| crystal | case | method | remark | bond distance R(Cl–V) [Å] | z coordinate relative to the highest non-hydrogen atom of the slab without adsorbate [Å] |
|---|---|---|---|---|---|
| (101) face of alpha-cristobalite SiO2 carrying 4.9 hydroxyls per square nanometre as single silanols | Cl atom (in Cl2OV; bonded to V; one of 2 alike) of the adsorbed product of the step O-H* + VOCl3 → O-VOCl2* + HCl, areal coverage of 0.61 per square nanometer | r²SCAN+rVV10 | the product may have lower forms | 2.14 | 3.1 |